Computed values

Sc2Au2SnGe (space group P-4m2); r²SCAN; largest normal-mode wavenumber at the simulation cell's Brillouin-zone center: 256.7 1/cm; ΔH_mix relative to ScAuSn (F-43m) and ScAuGe (F-43m): 14.76 meV per atom
AuC4K3N4 (space group R3c); vdW-DF3-opt2; theoretical Eg: 4.24 eV
AlNi2Sr (space group R-3m); GGA-PBEsol; θD^el: 314.3 K
Hg2SeTe (space group R3m), under biaxial strain of +4.5% in the (11-20) plane; r²SCAN; (11-20) out-of-plane strain: -3.893 %
Ag4BaLa (space group F-43m); GGA-PBEsol; electronic DOS in a window of about ±0.2 eV centered on the Fermi energy: 0.938 states/eV per atom; VRH shear modulus G: 11.80 GPa; Young's modulus (Voigt–Reuss–Hill average): 33.25 GPa; elastic stiffness c11: 81.20 GPa; elastic stiffness c12: 50.58 GPa; elastic stiffness c44: 9.91 GPa
CdZn3Se2Te2 (space group R3m), +1.5% uniaxial strain along [11-20]; r²SCAN; theoretical min. direct gap: 0.418 eV
BaI6RbSrTl (space group R3); optB88-vdW; ΔEf: -1.81 eV per atom
AlO4V (space group P2/c); HSE06; theoretical min. direct gap: 2.881 eV
Al3Ru2Zn (space group Cmmm); LDA; theoretical Eg: 0.00 eV
InAl3As2Sb2 (space group Cm); HSE06; average volume per atom: 27.3 Å^3/atom
MgPb3Sn2Te6 (space group C2/m); PET-OMAD-S (machine-learned potential) (remark: without LO-TO splitting); highest-frequency Γ mode without LO–TO splitting: 170 1/cm
BaFSe2Y (space group P4/mmm), biaxially strained by -3% in the (001) plane, cell otherwise fixed; rev-vdW-DF2; total energy per atom referenced to zero strain: 25.70 meV per atom; avg. in-plane stress (+ = tension): -5.412 GPa